{"compound": "alpha-Al2O3", "space_group": "R-3c, rhombohedral", "system": "C replacing Al adjacent to La replacing Al, in its lowest form at each charge", "method": "DD-r²SCAN", "remark": "not checked against measurements", "double donor level (+2/+1) above Ev [eV]": 2.12, "shift per unit pressure of the (+2/+1) defect level measured from the valence band edge, ET − EV [meV/GPa]": 4, "pressure coefficient of EC − ε(+2/+1) [meV/GPa]": 46}
{"compound": "one additional Ni atom in an amorphous SiOₓ network with x = 1.5", "system": "mean over cells' lowest sites", "method": "DD-PBE0 on r²SCAN geometries", "remark": "not checked against measurements; the glass is a bond-switching model; this method may prefer other sites", "double donor level (+2/+1) above Ev [eV]": 0.98, "donor level (+1/0) above Ev [eV]": 2.55}
{"compound": "GaAl3P4", "space_group": "P-43m", "system": "Ru on Ga's site, an ordered alloy", "method": "r²SCAN with HSE06 band edges", "remark": "less sure for a partly filled d or f shell; a charge may not be stable", "double acceptor level (−1/−2) above Ev [eV]": 2.24, "double acceptor level (−1/−2) below Ec [eV]": 0.07}
{"compound": "anatase TiO2", "system": "Co replacing Ti, net spin 3 μB at charge +2 and 2 μB at charge +1, in a metastable form at charge +1", "method": "HISS", "remark": "the same atoms are lower as another defect; the spin is unsure; the host itself traps this carrier about as well; this method missed its lab check", "double donor level (+2/+1) above Ev [eV]": 1.17, "double donor level (+2/+1) below Ec [eV]": 3.29}
{"compound": "ordered Hf0.5Zr0.5O2", "space_group": "Pc, monoclinic", "system": "Al replacing Hf adjacent to Ti replacing Hf, an ordered alloy, in its lowest form at each charge", "method": "r2SCAN", "remark": "the pair may not be bound; not checked against measurements", "triple acceptor level (−2/−3) above Ev [eV]": 4.34, "shift per unit pressure of the (-2/-3) defect level measured from the valence band edge, ET − EV [meV/GPa]": 17, "pressure coefficient of EC − ε(-2/-3) [meV/GPa]": -4}
{"compound": "free-standing 1T-SnS2 monolayer with Ni at the S site", "method": "r²SCAN+rVV10 + SOC", "remark": "the same atoms are lower as another defect; such values missed their lab check", "acceptor level (0/−1) above Ev [eV]": 2.02, "acceptor level (0/−1) below Ec [eV]": -0.07, "ε(0/-1) − E_vac [eV]": -5.09}
{"compound": "Cu2O", "space_group": "Pn-3m, cubic", "system": "interstitial Pd atom", "method": "G0W0 from r²SCAN + r²SCAN relaxation energies", "remark": "a lower state may be missing; spin-orbit coupling matters here, and is left out; less sure for a partly filled d or f shell; not converged with the cell's size; not checked against measurements", "acceptor level (0/−1) above Ev [eV]": 1.20}
{"compound": "rhombohedral LaAlO3", "system": "Au replacing La", "method": "r²SCAN with HSE06 band edges + a polaron self-interaction correction", "remark": "spin-orbit coupling matters here, and is left out; less sure for a partly filled d or f shell; r2SCAN misplaces the host's 4f levels; a lower state may be missing; the host's gap may be too narrow", "donor level (+1/0) above Ev [eV]": 0.94, "donor level (+1/0) below Ec [eV]": 4.38}
{"compound": "GaN", "system": "Mn replacing Ga adjacent to P replacing N, in its lowest form at each charge", "method": "r2SCAN", "remark": "not checked against measurements", "donor level (+1/0) above Ev [eV]": 1.02, "shift per unit pressure of the (+1/0) defect level measured from the valence band edge, ET − EV [meV/GPa]": 9, "pressure coefficient of EC − ε(+1/0) [meV/GPa]": 27}
{"compound": "zinc-blende BN", "system": "Mn replacing B, net spin 1 μB at charge +1 and 2 μB at charge 0, in a metastable form at charge 0", "method": "HSE06", "remark": "a lower electronic state was found", "donor level (+1/0) above Ev [eV]": 2.30, "donor level (+1/0) below Ec [eV]": 3.48}
{"compound": "Si", "system": "C on a lattice site adjacent to an interstitial F atom, net spin 1 μB at charge 0 and 0 μB at charge -1, in a metastable form at charge -1", "method": "HSE06", "remark": "one charge is never the lowest (negative U); one charge would lose its carrier to a band", "acceptor level (0/−1) above Ev [eV]": 1.23, "acceptor level (0/−1) below Ec [eV]": -0.09}
{"compound": "Si2CN4", "space_group": "Aea2, orthorhombic", "system": "Na replacing Si", "method": "G0W0 from r²SCAN + r²SCAN relaxation energies", "remark": "an unsure finite-size correction; the host's gap may be too narrow; not converged with the cell's size; not checked against measurements", "triple acceptor level (−2/−3) above Ev [eV]": 3.03}
{"compound": "cristobalite-like GeSe2", "space_group": "I-42d, tetragonal", "system": "Ru replacing Ge", "method": "r²SCAN+rVV10 with HSE06 band edges", "remark": "less sure for a partly filled d or f shell; a lower state may be missing; a charge may not be stable", "double acceptor level (−1/−2) above Ev [eV]": 1.93, "double acceptor level (−1/−2) below Ec [eV]": 0.45, "triple acceptor level (−2/−3) above Ev [eV]": 2.07, "triple acceptor level (−2/−3) below Ec [eV]": 0.31}
{"compound": "ordered AlSb0.75As0.25", "space_group": "P-43m, cubic", "system": "O replacing As, an ordered alloy", "method": "DD-RSH-CAM", "remark": "spin-orbit coupling matters here, and is left out; this method missed its lab check", "transition level (+1/−1) above Ev [eV]": 0.78, "transition level (+1/−1) below Ec [eV]": 0.69}
{"compound": "galena (PbS)", "space_group": "Fm-3m", "system": "interstitial H", "method": "DD-RSH-CAM + a hydrogenic model with r²SCAN's band mass", "remark": "spin-orbit coupling matters here, and is left out; this method missed its lab check", "donor level (+1/0) above Ev [eV]": 0.59, "donor level (+1/0) below Ec [eV]": 0.00}
{"compound": "luzonite-type Ga0.75Al0.25As", "system": "Ag replacing Ga, an ordered alloy", "method": "r²SCAN with HSE06 band edges", "remark": "less sure for a partly filled d or f shell", "acceptor level (0/−1) above Ev [eV]": 0.42, "acceptor level (0/−1) below Ec [eV]": 1.25, "double acceptor level (−1/−2) above Ev [eV]": 0.82, "double acceptor level (−1/−2) below Ec [eV]": 0.86}
{"compound": "zircon (ZrSiO4)", "system": "Na replacing Zr", "method": "r²SCAN with HSE06 band edges + a polaron self-interaction correction", "remark": "an unsure finite-size correction; a charge may not be stable; the host's gap may be too narrow; the carriers probably lie mostly on the host's atoms", "triple acceptor level (−2/−3) above Ev [eV]": 1.91, "triple acceptor level (−2/−3) below Ec [eV]": 4.54}
{"compound": "GaP", "system": "Sn replacing P, in its lowest form at each charge", "method": "HSE06", "remark": "the spin is unsure; not checked against measurements", "donor level (+1/0) above Ev [eV]": 0.20, "shift per unit pressure of the (+1/0) defect level measured from the valence band edge, ET − EV [meV/GPa]": -7, "pressure coefficient of EC − ε(+1/0) [meV/GPa]": -13, "observed": "GaP (zincblende, F-43m): defect level below the conduction band 65 meV (for Sn, donor)"}
{"compound": "monoclinic HfO2", "space_group": "P21/c", "system": "Nb on Hf's site next to interstitial N, in its lowest form at each charge", "method": "r2SCAN", "remark": "not checked against measurements", "transition level (+2/0) above Ev [eV]": 1.44, "shift per unit pressure of the (+2/0) defect level measured from the valence band edge, ET − EV [meV/GPa]": 17, "pressure coefficient of EC − ε(+2/0) [meV/GPa]": -12}
{"compound": "ordered Ga0.75Al0.25P", "space_group": "P-43m, cubic", "system": "Li replacing Ga, an ordered alloy", "method": "DD-RSH-CAM", "remark": "may be too deep", "acceptor level (0/−1) above Ev [eV]": 0.37, "acceptor level (0/−1) below Ec [eV]": 2.00, "double acceptor level (−1/−2) above Ev [eV]": 0.75, "double acceptor level (−1/−2) below Ec [eV]": 1.62}
{"compound": "excess Au atom in non-crystalline HfO2", "system": "mean over cells' lowest sites", "method": "DD-PBE0 on r²SCAN geometries", "remark": "not checked against measurements; a learned potential made the glass", "transition level (+3/+1) above Ev [eV]": 1.59, "transition level (+1/−1) above Ev [eV]": 3.60}
{"compound": "alpha-quartz SiO2", "space_group": "P3221", "system": "S on O's site next to Zr on Si's site, net spin 0 μB at charge +2 and 1 μB at charge +1, in a metastable form at charge +2", "method": "HSE06", "remark": "it has rearranged away from the named sites", "double donor level (+2/+1) above Ev [eV]": 0.95, "double donor level (+2/+1) below Ec [eV]": 6.88}
{"compound": "wurtzite AlN", "space_group": "P63mc", "system": "Hf on Al's site next to a vacancy of N, net spin 0 μB at charge +2 and 1 μB at charge +1", "method": "HSE06", "remark": "the pair isn't bound at some charges", "double donor level (+2/+1) above Ev [eV]": 2.83, "double donor level (+2/+1) below Ec [eV]": 2.76}
{"compound": "interstitial Zn impurity in a-Si:H with hydrogen concentration of 10 at.%", "system": "mean over cells' lowest sites", "method": "HSE06 on r²SCAN geometries", "remark": "not checked against measurements; a learned potential made the glass; charge or spin leaves the guest in some cells; an electronic state is unsure; a charge between them is left out, as it didn't stay on the guest", "transition level (+2/0) above Ev [eV]": 0.32}
{"compound": "ordered Ga0.5Al0.5Sb", "space_group": "P-4m2, tetragonal", "system": "Ti replacing Al, an ordered alloy", "method": "G0W0 from r²SCAN + r²SCAN+rVV10 relaxation energies", "remark": "spin-orbit coupling matters here, and is left out; less sure for a partly filled d or f shell; not converged with the cell's size; not checked against measurements", "donor level (+1/0) above Ev [eV]": 0.53}
{"compound": "monoclinic As2Se3", "space_group": "P2_1/c, monoclinic", "system": "Be replacing As, on the 4e site with 3 Se neighbours at a mean 2.42 Å", "method": "HSE06", "remark": "not checked against measurements", "transition level (+1/−1) above Ev [eV]": 0.51, "transition level (+1/−1) below Ec [eV]": 1.53}
{"compound": "β-Ga2O3", "system": "Be replacing Ga adjacent to the O vacancy, in its lowest form at each charge", "method": "DD-r²SCAN", "remark": "its two charges lie on unlike sites or axes; not checked against measurements", "transition level (+1/−1) above Ev [eV]": 4.32, "shift per unit pressure of the (+1/-1) defect level measured from the valence band edge, ET − EV [meV/GPa]": 7, "pressure coefficient of EC − ε(+1/-1) [meV/GPa]": 38}
{"compound": "Dy2O3", "space_group": "Ia-3", "system": "Se on O's site", "method": "DD-RSH-CAM", "remark": "the host's gap may be too wide; 4f levels left out", "transition level (+4/+2) above Ev [eV]": 2.19, "transition level (+4/+2) below Ec [eV]": 4.54, "transition level (+2/0) above Ev [eV]": 2.81, "transition level (+2/0) below Ec [eV]": 3.91, "acceptor level (0/−1) above Ev [eV]": 6.07, "acceptor level (0/−1) below Ec [eV]": 0.66}
{"compound": "C", "space_group": "Fd-3m", "system": "Sn on C's site next to a vacancy of C, in its lowest form at each charge", "method": "r2SCAN", "acceptor level (0/−1) above Ev [eV]": 1.88, "shift per unit pressure of the (0/-1) defect level measured from the valence band edge, ET − EV [meV/GPa]": 3, "pressure coefficient of EC − ε(0/-1) [meV/GPa]": 2}
{"compound": "cassiterite (SnO2)", "system": "Ag replacing Sn, net spin 0 μB at charge +1 and 1 μB at charge 0", "method": "DD-r²SCAN", "donor level (+1/0) above Ev [eV]": 1.24, "donor level (+1/0) below Ec [eV]": 2.75}
{"compound": "ordered Sc0.125Al0.875N", "space_group": "Cm, monoclinic", "system": "Bi replacing Sc, an ordered alloy", "method": "G0W0 from r²SCAN + r²SCAN relaxation energies", "remark": "spin-orbit coupling matters here, and is left out; the host's gap may be too narrow; not converged with the cell's size; not checked against measurements", "double donor level (+2/+1) above Ev [eV]": 2.40, "donor level (+1/0) above Ev [eV]": 3.04, "acceptor level (0/−1) above Ev [eV]": 5.22}
{"compound": "an extra Rh atom in amorphous SiOₓ with x = 1.5", "system": "mean over cells' lowest sites", "method": "DD-PBE0 on r²SCAN geometries", "remark": "not checked against measurements; the glass is a bond-switching model; charge or spin leaves the guest in some cells; inside a band", "triple donor level (+3/+2) above Ev [eV]": -0.08}